Crystal & Space group & System & Method & Remark & Result \\
\hline
ScTaN$_2$(0001) surface & P6$_3$/mmc & - & r²SCAN & - & specific surface energy 3.2 J/m² \\
Ba$_4$Nb$_3$O$_{10}$ & I4/mmm & - & r²SCAN & - & density 6.54 g/cm³; energy relative to competing phases 0 meV/atom; E$_{coh}$ 6.37 eV per atom; D(E$_F$) 0.26 per eV per atom \\
MnIr$_4$ & I4/m & - & r²SCAN & - & calculated bandgap energy 0.0 eV \\
Cu$_4$P$_3$Se$_4$ & P$\bar{1}$ & - & HSE & - & calculated bandgap energy 1.7 eV \\
MnRuAs & P$\bar{6}$2m & - & r²SCAN & - & bulk modulus B 172 GPa \\
Zr$_5$CuSb$_3$(0001) surface & P6$_3$/mcm & - & r²SCAN & - & work function Φ 3.3 eV \\
GaSI & Pnnm & - & HSE & - & calculated E$_g$^dir 1.92 eV \\
Th$_2$Rh$_3$Sn$_5$ & Cmc2$_1$ & - & r²SCAN & - & G 48 GPa; elastic modulus (E) 127 GPa \\
Sc$_4$AsTe$_3$(101) surface & I4/mmm & - & r2SCAN+rVV10 & - & specific surface energy 0.7 J/m² \\
BaMo3O10 & P21/c & - & r²SCAN & - & G 31 GPa; elastic modulus (E) 77 GPa \\
BaMg$_2$(PO$_4$)$_2$ & R$\bar{3}$ & - & HSE & - & calculated bandgap energy 7.5 eV \\
CaAl2Sb2O7 & R32 & (10-11) surface & r²SCAN & may be polar & specific surface energy 1.5 J/m² \\